{"formula": "MgZn3Se4", "sg": "P-43m", "case": "interstitial Pt, an ordered alloy", "xc": "r2SCAN", "platinum Bader net charge at a total defect charge of +1 [e]": -0.36, "platinum Bader net charge at a total defect charge of 0 [e]": -0.54}